Simulation summary

When an O atom (bonded to 1 In and 2 Ga; 3.03 Å from the defect) at an O vacancy (charge 0; the missing O was bonded to 2 In and 2 Zn; nearest metals In at 1.6 Å, In at 1.9 Å, Zn at 2.4 Å, Zn at 3.1 Å and Ga at 3.6 Å) in amorphous InGaZnO4 of low density (5.53 g/cm³) is calculated with DFT-r2SCAN (remark: not checked against measurements; a learned potential made the glass; with the core hole its sign may differ), the initial-state O 1s binding-energy shift (relative to its element's mean in the defect-free film) is 0.34 eV and the initial-state O 1s binding-energy shift (relative to the same atom without the defect) is -0.18 eV.
We ran DFT-r2SCAN on an O atom (neighbours Ga at 1.86 Å (which has 4 O), Ga at 1.90 Å (5 O), In at 2.14 Å (6 O)) in amorphous In-Ga-Zn oxide (In:Ga:Zn = 2:2:1) (defect-free, quenched sample 6) (remark: not checked against measurements; a learned potential made the glass) and found that its initial-state O 1s binding-energy shift (relative to its element's mean in the defect-free film) is 0.06 eV.
We ran DFT-r2SCAN on an O atom (bonded to 2 In and 1 Ga; to 1 In, 1 Ga and 1 Zn without the defect; 2.55 Å from the defect) at interstitial H (charge -1; as H on metal; nearest metals Zn at 1.6 Å, Ga at 1.8 Å, In at 3.1 Å, Ga at 3.2 Å and Ga at 3.2 Å) in a-In–Ga–Zn–O with cation ratio In:Ga:Zn = 1:2:1 (remark: not checked against measurements; a learned potential made the glass; usually not the lowest form at this charge; without the cell's charged background, about 0.2 eV higher per unit of positive charge; with the core hole its sign may differ) and found that its initial-state O 1s binding-energy shift (relative to its element's mean in the defect-free film) is -0.98 eV and its initial-state O 1s binding-energy shift (relative to the same atom without the defect) is -0.34 eV.